| Compound | Space group | Functional | Remark | Formation energy per atom [eV per atom] |
|---|---|---|---|---|
| tetragonal HoOs2Sn2 | I4/mmm, No. 139 | PBEsol | - | 0.11 |
| GeSn5N8 | I-4 | PBE | - | 0.34 |
| orthorhombic Ag3Cu3Al2 | Pmm2, No. 25 | AM05 | - | -0.06 |
| HfTiSe4 | Cmmm | LDA | doubtful: it includes the strain energy of another functional's geometry | -1.07 |